decomposition of surface-bound COOH to surface-bound CO2 and hydrogen adatom on Ir(100) by harmonic transition-state theory on RPBE//rev-vdW-DF2 -> log10 of the forward rate constant in s⁻¹ at 200 °C 2.5, log10 of the forward rate constant in s⁻¹ at 300 °C 4.3, log10 of the forward rate constant in s⁻¹ at 400 °C 5.6, log10 of the backward rate constant in site⁻¹ s⁻¹ at 300 °C and unit coverages 7.9
the reaction Rh(EtCp)(chd)* + O* → Rh(chd)* + cyclo[C(CH2CH3)(O)CHCHCHCH]* on Rh(111) precovered with 7.6 O per nm², 1.57 nm² cell, chd: 1,3-cyclohexadiene by harmonic transition-state theory on optB88-vdW//rev-vdW-DF2 (remark: the same calculation in rev-vdW-DF2 missed its lab check on clean surfaces' barriers; the layer rearranges into a lower form than its reference; includes a transfer of charge that depends on the cell, and is probably overstated; the layer has a lower arrangement that the search missed; the layer rearranges into a higher form than its reference, and a lower one may exist; the search may have missed a lower arrangement of the layer; the path may rise further; only an estimate, as no saddle converged; may be too fast, as any rise to the separated fragments isn't counted) -> log10 of the forward rate coefficient in s⁻¹ per surface site at 200 °C, for unit coverages of the reactants -6.0, log10 of the forward rate coefficient in s⁻¹ per surface site at 300 °C, for unit coverages of the reactants -2.8, log10 of the forward rate coefficient in s⁻¹ per surface site at 400 °C, for unit coverages of the reactants -0.6
reaction MoCp2Cl2* → Mo(cyclo[CCHCHCHCH])CpCl2* + H* on Mo(110) precovered with 5.7 CH3 per nm², 1.75 nm² cell by harmonic transition-state theory on optB88-vdW//rev-vdW-DF2 (remark: the same calculation in rev-vdW-DF2 missed its lab check on clean surfaces' barriers; an adsorbed state may be short-lived; may be too fast, as any rise to the separated fragments isn't counted) -> log10 of the forward rate constant in s⁻¹ at 200 °C 11.3, log10 of the forward rate constant in s⁻¹ at 300 °C 11.7, log10 of the forward rate constant in s⁻¹ at 400 °C 11.9
reaction Ru(CH2CHCH2)2(cod)* → Ru(CH2CHCH2)(CH2CCH2)(cod)* + H* on Ru(0001) precovered with 7.5 NH per nm², 1.59 nm² cell, cod: 1,5-cyclooctadiene by harmonic transition-state theory on rev-vdW-DF2 (remark: this method missed its lab check on clean surfaces' barriers; the layer has a lower arrangement that the search missed; may be too fast, as any rise to the separated fragments isn't counted) -> log10 of the forward rate constant in s⁻¹ at 200 °C 8.2, log10 of the forward rate constant in s⁻¹ at 300 °C 9.0, log10 of the forward rate constant in s⁻¹ at 400 °C 9.6